Simulation summary

Hf4Si3Ge (P2/m)
functional: DFT-PBE
average distance from the Hf site to its 12 nearest neighbors: 2.979 angstrom